Computed values

In experiments on AlPt (P213), the formation enthalpy is -47.95 kcal/mol (298 K). According to HSE06, AlPt in Pmma has a formation enthalpy of -1.10 eV per atom. At the PET-OMat-S (machine-learned potential) level, tetragonal Ag$_{2}$HgSiS$_{4}$ in I-42m shows a formation enthalpy of -0.33 eV per atom. At the optB88-vdW level, tetragonal CaNb$_{2}$Ir$_{2}$ in I4/mmm shows a formation enthalpy of -0.53 eV per atom. According to PET-OMAD-S+D3(BJ) (machine-learned potential), tetragonal BaMgSnSe$_{4}$ in P4/nbm has a formation enthalpy of -1.10 eV per atom. At the AM05 level, ScPt2Ga in I-4m2 shows a formation enthalpy of -0.95 eV per atom. At the LDA level, Sc2NiBi in Amm2 shows a formation enthalpy of -0.51 eV per atom. At the MS2 level, cubic Cs$_{2}$TlIrCl$_{6}$ in Fm-3m (remark: doubtful: it includes the strain energy of another functional's geometry) shows a formation enthalpy of -1.31 eV per atom. According to MS0, tetragonal NbNO in I4$_{1}$md has a formation enthalpy of -1.83 eV per atom. According to optPBE-vdW, SrAu2Al2 in I4/mmm has a formation enthalpy of -0.70 eV per atom. According to PBEsol, trigonal Na$_{2}$PtO$_{2}$ in P-3m1 has a formation enthalpy of -0.63 eV per atom. According to PET-OMat-S (machine-learned potential), Mg3BN3 in P4/mmm has a formation enthalpy of -0.87 eV per atom. At the PET-OMAD-S (machine-learned potential) level, tetragonal HfZrBi in I4/mmm shows a formation enthalpy of -0.25 eV per atom.